compound & space group & method & computed E$_{gap}$ [eV] \\
\hline
Hf3ZrN4 & P63/mmc & SCAN & 0.00 \\